Simulation summary

r2SCAN+rVV10 gives rhombohedral Ni1 Te1 Zn1 (R3m, #160) a Bader volume averaged over Zn sites of 12.5 Å3, a Bader volume averaged over Ni sites of 12.2 Å3 and a Bader volume averaged over Te sites of 33.5 Å3.